Calculated properties

Sc4RhPt2Zn (R-3m) / DFT-LDA (remark: doubtful: it includes the strain energy of another functional's geometry) / formation energy -0.99 eV/atom
Cs$_4$Pd$_2$Te$_3$Se (Pm) / HSE / formation energy -0.99 eV/atom
NiCuAl$_3$ (R3m) / DFT-LDA (remark: doubtful: it includes the strain energy of another functional's geometry) / formation energy -0.23 eV/atom
ZnCd$_3$Hg$_4$Te$_8$ (Cm) / PET-OMAD-S (machine-learned potential) / formation energy -0.25 eV/atom
Mo2SSeTe2 (#8) / r²SCAN (remark: doubtful: it includes the strain energy of another functional's geometry) / formation energy -0.56 eV/atom
La2Pd2Cu (Immm) / PET-OMat-S (machine-learned potential) / formation energy -0.62 eV/atom
Sc$_3$AgAl$_3$Ge$_2$ (P$\bar{6}$2m) / HSE (remark: doubtful: it includes the strain energy of another functional's geometry) / formation energy -0.61 eV/atom
Mg$_3$Y$_2$Co$_2$ (Cmmm) / GGA-PBEsol / formation energy -0.13 eV/atom